DFT results

CrNi2Ga (P4/mmm, tetragonal) | r2SCAN | C12: 102.0 GPa | C13: 147.7 GPa | C33: 202.3 GPa | C44: 116.0 GPa | maximum spin magnetic moment on a single atom: 3.156 Bohr magnetons | m_L (most magnetic element): -0.010 Bohr magnetons
BeNa2SiTeSe3 (P1) | PET-MAD-S 1.6 (machine-learned potential) (remark: without LO-TO splitting) | highest-frequency Γ mode without LO–TO splitting: 498 1/cm
C8H4N2S2 (P21/c, monoclinic) | r2SCAN+D3(BJ) | a-axis lattice constant: 3.837 angstrom | b: 15.95 angstrom | lattice parameter c: 6.980 angstrom | ρ: 1.736 g/cm^3 | average distance from each atom to its closest neighbor: 1.264 angstrom | cell angle beta (conventional cell): 120.5 degrees
LaScCu2O4 (P-3m1, trigonal) | GAM | C33: 247.8 GPa | C44: 15.75 GPa | ν_VRH: 0.369 | polycrystalline longitudinal elastic wave velocity v_l: 5.425 km s⁻¹ | transverse acoustic velocity v_T in polycrystalline form: 2.474 km s⁻¹ | Debye characteristic temperature from elastic data: 327.7 K
WMoSi3C5 (R3m, rhombohedral), -3% biaxial strain in the (0001) plane | r2SCAN | average volume per atom: 10.9 Å3/atom
Ba3ZrSn2O9 (P4/mmm), at 3 GPa | optB88-vdW | calculated band gap: 1.64 eV
La4Ir3Ge (Pmm2, orthorhombic), at 3 GPa | r2SCAN | mean density of states in a window of roughly ±0.2 eV centred on E_F: 0.523 states/eV per atom
RbZnP (P-6m2, hexagonal) | r2SCAN | m_e*: 0.18 m0
Ag5Mn2Sb (I4/mmm), on the lattice of Pd5Mn2Sb | HSE06 | mean density of states in a window of roughly ±0.2 eV centred on E_F: 0.312 states/eV per atom | maximum spin magnetic moment on a single atom: 4.422 Bohr magnetons
Rb3SbF6 (R3, rhombohedral), +2% biaxial strain in the (0001) plane | PBEsol (remark: doubtful) | hole eff. mass (directional harmonic avg.): 5.597 m0
RbMgSb (P4/nmm) | PBEsol+D3(BJ) (remark: without LO-TO splitting) | highest-frequency Γ mode without LO–TO splitting: 281 1/cm
Ni7Cd (Fm-3m, cubic) | MACE-MPA-0 (machine-learned potential) | polycrystalline longitudinal elastic wave velocity v_l: 5.513 km s⁻¹ | transverse acoustic velocity v_T in polycrystalline form: 2.925 km s⁻¹ | Debye characteristic temperature from elastic data: 425.6 K
TiRh4Zn2Ge (P4/mmm, tetragonal), P4/mmm order with 100% unlike pairs | r2SCAN | mean density of states in a window of roughly ±0.4 eV centred on E_F: 0.315 states/eV per atom
FeRu2Ga (Fm-3m, cubic), at 6 GPa | r2SCAN | incompressibility: 267 GPa
RbAuC2 (P4/mmm) | HSE06 | ρ: 4.707 g/cm^3 | average distance from each atom to its closest neighbor: 1.935 angstrom | a-axis lattice constant: 4.556 angstrom | lattice parameter c: 5.209 angstrom | mean distance d_avg of the 2 nearest atoms from the Au site: 1.987 angstrom
MgScAlTe4 (I-4, tetragonal), +0.5% uniaxial strain along [110] | r2SCANh | calculated band gap: 2.23 eV